Simulation summary

When Ag2Ru3Te6S (Pm) is calculated with r2SCAN meta-GGA, the net magnetic moment μ is 0.00 μB/atom.